Computed values

[DFT (r2SCAN)] Sc2GaTe (P63/mmc), (0001) surface: work function = 4.80 eV
[DFT (r2SCAN)] orthorhombic Ba3NTe (Imma), (001) surface plane: work function = 2.64 eV